According to RPBE-D3//r²SCAN+rVV10, 2-butyne adsorbed on α-cristobalite SiO2(101) with 4.9 single silanols per nm² (intact molecule, surface coverage 0.61 nm^-2) (remark: the same calculation in r2SCAN+rVV10 missed its lab check) has an adsorbate binding energy Eb (more negative = stronger binding) of -0.54 eV.